Calculated properties

Compound  Space group  System  Functional  Result
InAlGaN3  Pmn21  -  HSE06  density ρ 5.735 g/cm3; mean NN distance 1.938 Å; lattice parameter a 3.248 Å; unit cell dimension b 9.879 Å; c 4.576 Å; average distance d_avg from Ga to the 4 nearest atoms 1.973 Å
Ti2TaGe6(001)  C222  20.2 Å thick layer  r2SCAN  DOS near E_F (about ±0.2 eV) 0.501 states/eV per atom
ordered Mg0.125Zn0.875O  I-42m  N(O) center (next to 4 Zn), 1-in-16 replacement  r2SCAN  calculated E_LUMO − E_HOMO 0.000 eV
ordered ZrIn0.5Al0.5  I-4m2  substitutional vanadium on the zirconium site (site 1 of 2), 1-in-18 replacement  TM  DOS near E_F (about ±0.4 eV) 0.627 states/eV per atom